Simulation summary

[r²SCAN] amorphous InGaZnO4 generated with a cooling rate of 270 K/ps, O atom (bonded to 2 Ga and 2 Zn; 2.94 Å from the defect) at interstitial H (charge -1; as a hydroxyl; nearest metals Ga at 2.3 Å, Ga at 2.3 Å, Zn at 2.4 Å, Zn at 2.5 Å and In at 3.2 Å) (remark: such values missed their lab check; a learned potential made the glass; metals trap two of the electrons, and in HSE06 such forms are almost never as stable as charge +1; includes a lasting rearrangement of the glass): quadrupole coupling C_Q of ¹⁷O = -3.50 MHz, field-gradient asymmetry η = 0.85